MgPtNiIn (F-43m) by r2SCAN => density of states within about 0.2 eV of the Fermi energy 0.501 states/eV per atom, Fermi velocity averaged over the Fermi surface 6.829 10⁵ m/s, elastic constant C11 133.4 GPa, elastic constant C12 138.8 GPa, elastic constant C44 76.85 GPa
CoFe (C2/m) by PBEsol => density of states within about 0.2 eV of the Fermi energy 1.762 states/eV per atom, Fermi velocity averaged over the Fermi surface 2.273 10⁵ m/s, spin polarization around the Fermi energy 21.99 %, maximum local spin moment 0.463 μB [expt.: Fe0.5Co0.5 (B2, Pm-3m): ordered moment = 3 μB (for Fe, ordered alloy, approximate value, polarised neutron diffraction)]
Hf2MnCo3 (R-3m), -1% (0001) biaxial strain by LDA => density of states within about 0.2 eV of the Fermi energy 1.107 states/eV per atom, spin polarization around the Fermi energy 5.68 %, maximum local spin moment 1.300 μB
PbSiGe2 (Pmm2) by LAK => density of states within about 0.2 eV of the Fermi energy 0.041 states/eV per atom